Computed values

alpha-cristobalite SiO2, Au on the Si site, 12.5% Au-doped; GGA-PBEsol; theoretical largest energy gap near the Fermi level: 2.603 eV; theoretical highest occupied to lowest unoccupied eigenvalue gap: 0.245 eV; vs expt.: undoped SiO2 (phase not stated): band gap 8.8 eV (approximate value)
tetragonal Li2GeF6 (P42/mnm); GW (G0W0 from r2SCAN); theoretical largest energy gap near the Fermi level: 11.41 eV; theoretical highest occupied to lowest unoccupied eigenvalue gap: 11.41 eV